Task: estimate the SevenNet-0 (machine-learned potential) result for AgAlSe$_{2}$O$_{8}$ (No. 12).
Answer: lowest optical phonon at the zone centre (negative if imaginary) 29.32 cm⁻¹

Q: What does RPA@r2SCAN give for boron monoselenide (BSe) (No. 166)?
A: The formation energy is -0.29 eV per atom.

Q: What does r2SCAN give for RaSe$_{2}$ (No. 15)?
A: The formation energy is -1.55 eV per atom.

Task: estimate the r2SCAN result for ScHfZnSn (No. 99).
Answer: formation energy -0.30 eV per atom

Task: estimate the PET-OMat-S (machine-learned potential) result for cubic zirconium(IV) nitride (+1% biaxial strain in the (001) plane) (remark: without LO-TO splitting).
Answer: highest zone-center phonon 632 cm⁻¹

Task: estimate the HSE06 result for LaYGa$_{2}$In$_{2}$ (No. 164) (remark: doubtful: it includes the strain energy of another functional's geometry).
Answer: formation energy -0.62 eV per atom

Q: What does PBEsol give for CdAlGaSe$_{3}$Te (No. 1) (+3% biaxial strain in the (100) plane, other dimensions held)?
A: The static dielectric constant is 10.7.

Task: estimate the PBEsol result for AlB2-type niobium diboride (-1.6% biaxial strain in the (10-10) plane).
Answer: volume 8.8 Å³ per atom